Formula, Symmetry, Method, Remark, E_f [eV/atom]
Cd5S2SeTe2, Cm, GGA-PBEsol, -, -0.49
Ag₃NbO₄, I-42m, r²SCAN, -, -1.27
MgCoPI, Pmm2, r²SCAN, -, -0.36
KNiIn₄, Pmma, GGA-PBE, -, -0.11
MgCd3SeTe3, Cm, PET-OMAD-S+D3(BJ) (machine-learned potential), -, -0.44
Sr2RuPt3Si4, P-4m2, r²SCAN, -, -0.94
Sr₂OsBiO₆, R-3, r²SCAN, -, -2.04
MgHgZn₃Te₅, Imm2, WC, -, -0.35
Mg2HgZnTe4, Cm, DFT-LDA, doubtful: it includes the strain energy of another functional's geometry, -0.53
Li₃NpO₄, Fmmm, r²SCAN, -, -2.67
Mg5SnS4Te2, P3m1, r²SCAN, -, -1.14
Ru₇Co, Fm-3m, optB86b-vdW, -, 0.14
C₈H₇ClO₂Ru, P-1, r2SCAN+rVV10, -, -0.31
VSnPt₂S₈, P3m1, optPBE-vdW, -, -0.57
AgHgCdSiS₄, I-4, AM05, doubtful: it includes the strain energy of another functional's geometry, -0.27
TiNiSi₂, Cmcm, GGA-PBEsol, -, -0.63
Hf₂SnSiO₈, Cmm2, r²SCAN, -, -3.04
YScCu₂O₄, P-3m1, r²SCAN, -, -2.59
CdB₂GeO₆, R-3, r²SCAN, -, -2.17
Ba2LiO2F, R-3m, r²SCAN, -, -2.81
Sr2RuAlO6, Fm-3m, MACE-MPA-0 (machine-learned potential), not the ground state, -2.45
Sr₂ZrTiO₆, P4/mmm, SevenNet-0 (machine-learned potential), -, -3.18
CoPtNi₄, Pm, RPA@PBEsol, doubtful: it includes the strain energy of another functional's geometry, -0.04
ErPtO₂, R-3m, GGA-PBEsol, -, -1.98